Compound  Symmetry  measured  Theory  Result
orthorhombic trimanganese silicide (Mn3Si)  Pmmn  Mn3Si (β): density = 6.6 g/cm³ (phase stable above 600°, X-ray)  r²SCAN  modulus of elasticity in shear 74.8 GPa; Young's modulus (Y) 184 GPa; Poisson's ratio (μ) 0.23; theoretical density 6.43 g/cm3; bulk modulus (K) 112 GPa; universal anisotropy factor A_U 0.69
tetragonal CaCu4Mg2  I4/mmm  -  r²SCAN  density of states at the Fermi level 0.35 per eV per atom
orthorhombic Ge5Ho2Ru3  Ibam  -  r²SCAN  second-order elastic constant C44 91.7 GPa; second-order elastic constant C55 60.1 GPa; second-order elastic constant C66 71.4 GPa
trigonal O6SnSrW  P-31c  -  r2SCAN shifted to the HSE06 gap  RI (long-wavelength limit) 1.98; high-frequency dielectric constant 3.93; optical constant n at 589 nm 2.04; birefringence Δn at long wavelengths 0.107; Δn at 589 nm 0.119; Abbe number 24
monoclinic Ca3Cl2O6Se2  C2  -  r²SCAN  electron band mass 2.50 m_e
hexagonal cesium cobalt trichloride (CsCoCl3)  P63/mmc  -  r2SCAN+U+rVV10  electron band mass 47.00 m_e
Sc2MgIn  Cmcm  -  r²SCAN  Sc-3d N(E_F) per eV per Sc atom 0.95; In-5s N(E_F) per eV per In atom 0.005; In-5p N(E_F) per eV per In atom 0.16
Cs4NpF10  I4/m  -  r2SCAN+U  average QTAIM charge of Cs 0.93 e; average QTAIM charge of Np 3.21 e; average QTAIM charge of F -0.69 e
cubic Cu2MnZn  Fm-3m  -  r²SCAN  average volume per atom 12.8 A^3/atom
monoclinic CrO8W2Y  P2/c  -  r2SCAN+U  computed V(∂E_g^dir/∂V) -3.86 eV; d ln M/d ln V 0.27; bulk modulus (K) 174 GPa
K2Pt(H2O2)(CN)4  C2/c  -  r²SCAN  ratio of bulk modulus to shear modulus 2.36; longitudinal acoustic velocity 3.20 km/s; speed of sound (transverse waves) 1.66 km/s; average speed of sound 1.86 km/s; Debye characteristic temperature 221 K; minimum lattice thermal conductivity 0.58 W/mK
BaPd(SeO3)2  C2/c  -  r²SCAN  mean Bader atomic volume of barium 25.6 Å3; mean Bader atomic volume of palladium 18.0 Å3; mean Bader atomic volume of selenium 15.6 Å3; mean Bader atomic volume of oxygen 16.1 Å3